compound  space group  case  method  remark  result  observed
Tl₃VSe₄  I-43m  -  PBEsol  -  volume 28.1 Å³/atom  -
Lu₄SnC₂As  P-6m2  -  PBEsol  -  density of states within about 0.2 eV of the Fermi level 0.234 states/eV per atom; shear modulus (Hill average) 64.87 GPa; Young's modulus (Hill average) 159.1 GPa; elastic constant C11 175.8 GPa; elastic constant C12 57.77 GPa; elastic constant C13 51.53 GPa  -
Zn₆Te₅O  P31m  -  PBEsol  -  volume 24.4 Å³/atom  -
CdBe₅S₅Se  P3m1  -  HSE06  -  energy of formation -0.98 eV/atom  -
GaBNAs  Pmc2₁  -  PET-OMat-S (machine-learned potential)  -  shear modulus (Hill average) 72.71 GPa; Young's modulus (Hill average) 183.7 GPa; Poisson's ratio (Hill average) 0.263; longitudinal speed of sound in a polycrystal 6.468 km/s; transverse speed of sound in a polycrystal 3.668 km/s; elastic Debye temperature 516.2 K  -
CsH  P6₃/mmc  -  PBEsol  -  static permittivity 7.8  -
CaCdAsH  P63mc  -  evGW0@PBEsol  -  theoretical band gap 1.96 eV  -
VWMo₂S₆Se₂  P1  -  mTASK  -  density of states within about 0.4 eV of the Fermi level 0.293 states/eV per atom  -
SrTa₂O₆  C2/m  -  HSE06  -  theoretical band gap 5.81 eV  SrTa2O6 (phase not stated): band gap = 4.4 eV (powder)
ε-TiO  -  -  LDA  -  density of states within about 0.4 eV of the Fermi level 0.317 states/eV per atom  -
In₄P₃Sb  R3m  -  r2SCAN50  -  theoretical band gap 2.02 eV  -
BrCl  Cmcm  +0.5% biaxial strain in the (100) plane  rVV10  doubtful: it relaxed to a cell whose proportions differ from the given one's by over 8%  energy relative to the unstrained cell 0.163 meV/atom; mean in-plane stress, positive in tension 0.209 GPa  -
L21 MnCo₂Sb  -  -  optB86b-vdW  -  density of states within about 0.2 eV of the Fermi level 0.679 states/eV per atom; mean Fermi velocity 2.830 10⁵ m/s; spin polarisation near the Fermi level -34.64 %; largest spin moment on one atom 3.431 μB  -
Bi₂GaO₄F  C2/m  -  r²SCAN  without LO-TO splitting  top optical phonon 541 cm-1  -
LiAgP₂  C2/m  -  HSE06  -  volume 19.4 Å³/atom  -
CuAu-ordered AgInS₂  -  -  HSE06  -  energy of formation -0.54 eV/atom  -
Mg₂Cd₂Zn₂Se₃S₃  P1  -  LDA  -  energy of formation -0.91 eV/atom  -
MgSnO3  P21/m  -2.4% uniaxial strain along [010]  optB88-vdW  -  theoretical smallest direct gap 1.956 eV  -
In4AlSb3P2  Cm  -0.5% biaxial strain in the (001) plane  HSE06  -  theoretical smallest direct gap 0.743 eV  -
YScO₂  R-3m  -  r²SCAN  -  volume 16.7 Å³/atom  -
Rb2NaP  P63/mmc  +1.5% biaxial strain in the (0001) plane, other dimensions held  DD-RSH-CAM  -  theoretical smallest direct gap 1.071 eV  -
BaHgSe₂  Amm2  -  PET-MAD-S 1.6 (machine-learned potential)  -  lowest optical phonon at the zone centre (negative if imaginary) 31.62 cm⁻¹  -
Ni₂AuAg₃  P4/mmm  -  EAM (force field)  -  shear modulus (Hill average) 38.74 GPa; Young's modulus (Hill average) 106.0 GPa; elastic constant C11 201.3 GPa; elastic constant C12 88.95 GPa; elastic constant C13 120.5 GPa; elastic constant C33 151.6 GPa  -
TaZr2Ge6  C222  -  PBEsol  -  energy of formation -0.53 eV/atom  -
Ta₆AgAu₃  Amm2  -  optB88-vdW  -  density of states within about 0.4 eV of the Fermi level 0.601 states/eV per atom  -
CaCu₂Si  R-3m  -  r2SCAN+SOC  -  energy of formation -0.33 eV/atom  -
CdRhNiTl  F-43m  -  HSE06  -  theoretical band gap 0.00 eV  -
SrRhGe₃  I4mm  at 2.5 GPa  HSE06  -  theoretical band gap 0.00 eV  -
Ti₃C₂Ge MAX phase  -  -  PBEsol  -  volume 12.0 Å³/atom  -
MgAg₂GeSe₄  I-4  -0.8% uniaxial strain along [100]  HSE06  -  lattice constant c 11.46 Å; density 5.012 g/cm³; mean distance to the nearest neighbour 2.473 Å; shortest distance from Se to its first shell of neighbours 2.373 Å; longest distance from Se to its first shell of neighbours 2.698 Å; mean transverse strain 0.325 %  -
BaMg2As2O8  R-3  -  PET-OMat-S+D3(BJ) (machine-learned potential)  -  volume 13.1 Å³/atom  -
Fe₂Ni₂In  R-3m  -  SevenNet-0 (machine-learned potential)  -  energy of formation -0.01 eV/atom  -